First-principles data

WSb2O6 (P-1)
functional: r2SCAN meta-GGA
bulk over shear modulus: 1.53
longitudinal sound speed: 3.87 km/s
transverse sound speed: 2.29 km/s
mean sound speed: 2.54 km/s
Debye temperature: 311 K
minimum lattice thermal conductivity: 0.80 W/(m K)

AuNi3Zr8 (C222)
functional: r2SCAN meta-GGA
permittivity at 633 nm (ε1): -9.4
permittivity at 633 nm (ε2): 21